Computed values

dissociation of adsorbed CCCC to adsorbed CCC and C on the Al termination of γ-TiAl(110) by rev-vdW-DF2 (remark: this method missed its lab check; the surface itself rearranges) => activation barrier from the adsorbed reactant 0.93 eV
cyclo[C(CH3)(O)CHCHCHCH]* → CH3C(O)CHCHCHCH* on Ru(0001) by optB88-vdW//rev-vdW-DF2 (remark: the same calculation in rev-vdW-DF2 missed its lab check) => activation barrier from the adsorbed reactant 0.67 eV
reaction CH2CHCH2(a) → CH2CHCH(a) + H(a) on δ-Ni2Si(100), Ni termination, b < a < c axis convention by optB88-vdW//rev-vdW-DF2 (remark: the same calculation in rev-vdW-DF2 missed its lab check) => activation barrier from the adsorbed reactant 0.98 eV
CH3C(CH)O* → CH3CCH* + O* on Ni/Si-terminated NiSi(111) by r²SCAN+rVV10//rev-vdW-DF2 (remark: the same calculation in rev-vdW-DF2 missed its lab check) => activation barrier from the adsorbed reactant 1.19 eV
dissociation of adsorbed SiCl3 into SiCl2* and Cl* on Si-terminated CoSi2(111) by RPBE//rev-vdW-DF2 => activation barrier from the adsorbed reactant 0.38 eV
bond cleavage in Ta(NH3)I5* yielding Ta(NH3)I4* + I* on ε-TaN(10-11) terminated by N atoms by rev-vdW-DF2 (remark: this method missed its lab check) => activation barrier from the adsorbed reactant 0.04 eV
SiBrI2(ads) → SiI2(ads) + Br(ads) on Si-terminated C54-phase TiSi2(111) by r²SCAN+rVV10//rev-vdW-DF2 (remark: the same calculation in rev-vdW-DF2 missed its lab check) => activation barrier from the adsorbed reactant 0.17 eV
the reaction SiClI3* → SiClI2* + I* on Si-terminated NiSi2(111) by RPBE//rev-vdW-DF2 (remark: the reactant is unbound in this method, so this means little) => activation barrier from the adsorbed reactant 0.38 eV
bond scission of adsorbed CH3NH2 that gives CH3* and NH2* on the Al-terminated (110) surface of Al3Ta by optB88-vdW//rev-vdW-DF2 (remark: the same calculation in rev-vdW-DF2 missed its lab check) => activation barrier from the adsorbed reactant 1.79 eV, energy of the transition state relative to the gas-phase reactant 0.69 eV
decomposition of surface-bound CH2C(C)CH to surface-bound CHC(C)CH and hydrogen adatom on Mo(111) by optB88-vdW//rev-vdW-DF2 (remark: the same calculation in rev-vdW-DF2 missed its lab check) => activation barrier from the adsorbed reactant 0.88 eV
decomposition of surface-bound CH2CH2I to surface-bound C2H4 and iodine adatom on Ir(111) by optB88-vdW//rev-vdW-DF2 (remark: the same calculation in rev-vdW-DF2 missed its lab check) => activation barrier from the adsorbed reactant 0.10 eV
TiHNCl* → TiNCl* + H* on N/Ti-terminated TiN(100) by rev-vdW-DF2 (remark: this method missed its lab check) => activation barrier from the adsorbed reactant 1.61 eV